Simulation summary

crystal  space group  system  method  remark  result
single interstitial Cu atom in a-TiSi2O6  -  charge +1, mean over cells  HSE06 on r2SCAN geometries  not checked against measurements; a learned potential made the glass  diffusion barrier for 10 Å of travel starting at the global-minimum site 0.85 eV
Si3N4(0001) (β phase, NH2: 6.0 nm⁻², NH: 6.0 nm⁻²)  -  I atom (bonded to Si; accepting an H bond from N) of intact adsorbed SiH2I2, coverage 0.67 per nm²  r2SCAN ΔSCF on r2SCAN+rVV10 geometries  its lab check passed, but had no case like this  I 3d5/2 binding energy (referenced to the vacuum level of the adsorbate-free surface, calibrated to one measured line) 622.60 eV
V_O plus 2 N replacing 2 neighboring O, near the a-Al2O3/a-InGaZnO4 heterointerface  -  1.5 Å into the amorphous InGaZnO4 from interface 1  TASK  one site in one model; the same calculation in HSE06 missed its lab check  +2/0 trap level above the valence band edge of amorphous InGaZnO4 1.41 eV
clean Rh(111)  -  C atom (bonded to H and C, and to 2 Rh of the surface; one of 2 alike) of intact adsorbed C2H2, coverage 1.01 per nm²  r2SCAN ΔSCF on r2SCAN+rVV10 geometries  not checked against measurements  C 1s core-level shift relative to C bonded to H and C in gas-phase C2H2 (adsorbate-free surface's work function added) -2.76 eV; initial-state part of the C 1s shift (relative to C bonded to H and C in gaseous C2H2, after adding the adsorbate-free surface's work function) 1.62 eV; final-state (screening) part of the C 1s shift (relative to C bonded to H and C in gaseous C2H2, after adding the adsorbate-free surface's work function) -4.38 eV
amorphous InGaZnO4 surface at a coverage of 6.9 OH per nm²  -  surface O atom (bonded to Ga, and to Zr of the adsorbate; 0.5 Å below the adsorbate-free surface's top heavy atom) beside the adsorbed product of the step O-Zr(NEtMe)3* + H2O → O-Zr(NEtMe)2(OH)* + HNEtMe (earlier: Zr(NEtMe)4 binds at O-H and loses NEtMe as HNEtMe), coverage 0.86 per nm²  r2SCAN ΔSCF on r2SCAN+rVV10 geometries  its lab check passed, but had no case like this; one small patch, and a learned potential made the glass; the surface is metastable, as it has a lower form; the product may have lower forms  O 1s binding energy (referenced to the vacuum level of the adsorbate-free surface, calibrated to one measured line) 534.74 eV; O 1s relative binding energy (substrate line set to zero) 0.19 eV; initial-state contribution to the O 1s core-level shift relative to the substrate peak -0.13 eV; relaxation contribution to the O 1s chemical shift with respect to the substrate peak 0.32 eV
WC  P-6m2  H trapped at a vacancy of W, H next to 1 C  r²SCAN  -  lowest of the three local vibrational mode energies of H (host atoms fixed) 80 meV; energy quantum of the second-highest of the three localised hydrogen vibrations with the host held fixed 139 meV; ħω_max of the three H modes (fixed host) 293 meV
zinc-blende AlAs  F-43m  Ni on Al's site  HSE  this method missed its lab check on levels  E_ZPL (electron capture, initial charge 0) 1.55 eV; Franck–Condon shift for electron capture at charge 0 0.21 eV; mean energy of the phonons coupled to electron capture by a center of charge 0 31 meV; lower limit on the Huang–Rhys factor for electron capture by a center of charge 0 6.8; classical nonradiative multiphonon (NMP) barrier for electron capture in charge state 0 2.13 eV; emission peak energy for radiative electron capture in charge state 0 1.34 eV
one N atom replacing one O atom in amorphous In-Ga-Zn oxide (In:Ga:Zn atomic ratio 10:1:1)  -  mean over sites, Fermi level at the conduction band minimum, against ½N2 and ½O2  HSE06 (relaxed in HSE06)  a learned potential made the glass; not checked against measurements, and a related check on crystals missed  charged-state formation energy (q = -1) 4.26 eV